Computed values

Crystal & Symmetry & Functional & Result \\
\hline
BaMg4Ge3 & P4/mmm & r2SCAN & density ρ 4.01 g/cm^3; energy above the convex hull of competing phases -7 meV atom⁻¹; cohesion energy 3.05 eV/atom; N(E$_{F}$) 0.07 per eV per atom \\
NbPt$_{2}$Zn & P4/mmm, #123 & r2SCAN & shear modulus μ 98 GPa; Young's modulus 256 GPa \\